Computed values

c-Si, Al–S defect pair (Al<sub>Si</sub>–S<sub>Si</sub>), charge 0, spin 1/2, about Cs symmetry, nucleus: Si with 4 Si at 2.35 to 2.36 Å, 5.77 Å from the atom with the most spin, mean of 2 alike
functional: r²SCAN on HSE06 geometries
remark: the isotropic part lacks core polarization
Fermi-contact hyperfine coupling a for silicon-29: -30.7 MHz
anisotropic ²⁹Si hyperfine constant b (A∥ = a + 2b): -1.59 MHz